Computed values

| crystal | space group | case | functional | result |
|---|---|---|---|---|
| Bi2Ge2Se7 | C2/m, monoclinic | - | MACE-MPA-0 (machine-learned potential) | arithmetic mean of the Voigt and Reuss shear moduli 5.29 GPa; Young's modulus E in the Hill approximation 13.68 GPa; ν (Hill average) 0.292; v_L (polycrystal) 1.836 km/s; aggregate shear-wave velocity V_S 0.994 km/s; Debye temperature derived from elastic moduli 104.6 K |
| Sc3TiSn2N2 | P3m1, trigonal | (0001)-plane biaxial strain: +0.8% | DFT-r2SCAN | V/N 16.4 Å^3/atom |